First-principles data

## the aqueous cleavage of the Ge-O bond of Ge(GeH3)2(OH)-OGeH3 (a cluster model of germanium's native oxide) by F⁻, 3 further explicit waters, etchant at 1 mol/L, associative path
ωB97M-V/C-PCM//B3LYP-D4 results
remark: this method missed its lab check
Gibbs free energy of association of the separated reactants into the reactant complex at 25 °C: 26.4 kJ/mol
relative Gibbs energy of TS1 (Ge-F formation, 25 °C, separated reactants taken as zero): 39.2 kJ/mol
ΔG_IM relative to the sum of the isolated reactants (adduct intermediate, T = 25 °C): 31.6 kJ/mol
G(TS2) − G(separated reactants) for Ge–O bond breaking with H transfer at 25 °C: 58.4 kJ/mol
Gibbs free energy of the product complex relative to the separated reactants at 25 °C: 59.0 kJ/mol

## CHCHCCHC(ads) → CHCHCCH(ads) + C(ads) on Al-terminated NiAl(100)
rev-vdW-DF2 results
remark: this method missed its lab check
activation energy (E_a) relative to the adsorbed reactant state: 1.20 eV

## extra H atom at an interstitial site near the amorphous ZrO2/amorphous Al2O3 interface, 4.2 Å inside a-ZrO2 from interface 2, coordinated by 1 O (q = +1) or 2 Zr (q = -2)
r2SCAN meta-GGA results
remark: one site in one model; a metastable level in HSE06; the glass itself may hold the carrier; the H stays a proton, with its electrons on the stack's own atoms; the same calculation in HSE06 missed its lab check
thermodynamic transition level ε(+1/0) relative to the valence band maximum of amorphous ZrO2: 3.82 eV

## clean amorphous Al2O3, Al atom (bonded to 3 C, and to O of the surface) of intact adsorbed AlMe3, adsorption density 0.90 nm⁻²
HSE06 ΔSCF on r²SCAN+rVV10 geometries results
remark: not checked against measurements; one small patch, and a learned potential made the glass; at best metastable, as a reacted form is lower
Al 2p3/2 XPS binding energy relative to that of Al with 3 C neighbours in trimethylaluminium vapour: -0.32 eV

## amorphous indium gallium zinc oxide with an atomic ratio of In:Ga:Zn = 2:1:2, O atom (bonded to 1 Ga and 2 Zn at 1.91 to 1.97 Å), undefected host, quenched structure no. 6
LAK on r²SCAN geometries results
remark: such values missed their lab check; a learned potential made the glass
¹⁷O quadrupole coupling C_Q (eQV_zz/h): -1.82 MHz

## Sb substituting for Si at the coincidence interface of tetragonal MoSi2(110) with Ta-terminated WC-type TaN(0001), one solute atom per 0.71 nm², matched at 4:9 surface cells, rotated by 0.1°, TaN strained by 2.8% and 2.5%
r2SCAN meta-GGA results
remark: not checked against measurements; an idealized interface, with no sites tried inside the TaN; the host has moments that may be an artifact; the conductor would break within itself first
fracture-surface segregation energy of a substitutional solute relative to bulk MoSi2, solute on the MoSi2 side (negative if bound): -2.56 eV

## hexagonal Ti2AlN (P63/mmc, #194), point defect Hf_Ti
r2SCAN meta-GGA results
q_Bader(Hf): 1.40 e
magnetic moment on the Hf atom: 0 μB
relaxation volume ΔV_rel: 5.5 Å³
closest Hf-N contact: 2.16 Å

## reaction Al(hfac)(CH3)2* → Al(CH3)2* + hfac* on Al/Cu-terminated η2-CuAl(001) (axes b < c < a), hfac: hexafluoroacetylacetonate
harmonic transition-state theory on rev-vdW-DF2 results
remark: this method missed its lab check on barriers; the path may rise further; a lower path, on which other bonds change too, may exist; only an estimate, as no saddle converged
log10 of the forward rate coefficient in s⁻¹ at 200 °C: 2.4
log10 of the forward rate coefficient in s⁻¹ at 300 °C: 4.4
log10 of the forward rate coefficient in s⁻¹ at 400 °C: 5.8
base-10 logarithm of the per-site reverse rate constant in s⁻¹ at 300 °C and unit coverages: 10.2
log10 of the fraction of gas-phase collisions with the surface that lead to reaction at 300 °C: 0.0